DFT results

## BiAsSe [C2/m]
r2SCAN+D3(BJ) results
shortest distance from As to its first shell of neighbours: 2.451 Å
longest distance from As to its first shell of neighbours: 2.451 Å

## In3GaP3As [Pm]
HSE06 hybrid DFT results
shortest distance from As to its first shell of neighbours: 2.464 Å
longest distance from As to its first shell of neighbours: 2.637 Å